DFT results

| Compound | Symmetry | Case | Functional | Remark | Result |
|---|---|---|---|---|---|
| CoTl₂GeO₆ | #146 | - | PBEsol | - | D(E) averaged from about 0.4 eV below to about 0.4 eV above E_F 0.351 states/eV per atom; spin polarization ratio near the Fermi energy -84.21 %; maximum site-projected spin moment 2.576 μ_B |
| AgAlS₂(010) surface | #33 | d_slab = 7.9 Å | r²SCAN | - | E_vac − E_VBM 6.31 eV |
| YScRhPt | #99 | neutral Pt on the Rh site, 32-atom supercell, elemental reference states | r²SCAN+SOC | doubtful: it includes the strain energy of another functional's geometry | formation energy -0.56 eV |
| ordered Sc₀.₇₅In₀.₂₅N | #139 | - | PBEsol | - | theoretical energy gap 0.51 eV |
| LaTi2Ir2 | I4/mmm | neutral Ir vacancy, 25-atom cell | r²SCAN+SOC | - | D(E) averaged from about 0.4 eV below to about 0.4 eV above E_F 0.915 states/eV per atom |
| V₆Cr₇ | #166 | Mo on the vanadium site (15-fold site), 1/24 substitution | optB88-vdW | - | D(E) averaged from about 0.4 eV below to about 0.4 eV above E_F 1.138 states/eV per atom |
| Ag₂Se(010) surface | #62 | d_slab = 7.2 Å | r²SCAN | - | surface formation energy 0.45 J/m2 |
| Cd₄Hg₂S₅Te | #21 | neutral vacancy on the S sublattice (site 1 of 3), supercell of 24 atoms | r²SCAN | - | theoretical maximum bandgap in the neighbourhood of the Fermi energy 1.486 eV; theoretical occupied-unoccupied gap 1.486 eV |
| Zr₄GaGe₇ | #5 | Hf on the Zr site (next to 10 Ge), 1/16 substitution | TM | - | D(E) averaged from about 0.4 eV below to about 0.4 eV above E_F 0.237 states/eV per atom |
| PdNiSn(10-10) surface | #189 | d_slab = 12.2 Å | PBEsol | - | surface formation energy 1.57 J/m2 |
| BiSbSe2Te | R3m | - | rev-vdW-DF2 | - | orientationally averaged effective hole mass (harmonic average) 0.152 mₑ |
| ordered Al₂Se₀.₅S₂.₅ | #8 | - | rVV10 | - | volume per atom 20.7 Å3/atom |